rev-vdW-DF2 run on MoI4 adsorbed on the Si-terminated Mo3Si(110) surface precovered with 17.7 Si atoms/nm², supercell area of 1.35 nm² (remark: the surface itself rearranges; the search may have missed a lower arrangement of the layer) finished: shortest bond from adsorbate Mo to surface Si = 2.50 Å, shortest bond from adsorbate I to surface Si = 2.63 Å, longest Mo-I bond length within the adsorbate = 2.97 Å
rev-vdW-DF2 run on Si-terminated hexagonal MoSi2(10-11) with adsorbed MoBr finished: shortest bond from adsorbate Mo to surface Si = 2.32 Å, shortest bond from adsorbate Mo to surface Mo = 2.66 Å, Mo-Br bond length within the adsorbate = 2.42 Å